Formula  Space group  Case  Method  Average bond length from Sr to its 19 closest atoms [angstrom]
ordered Ba0.5Sr0.5Ag2Al  Amm2, #38  1 + 1 superlattice  DFT-r2SCAN  3.800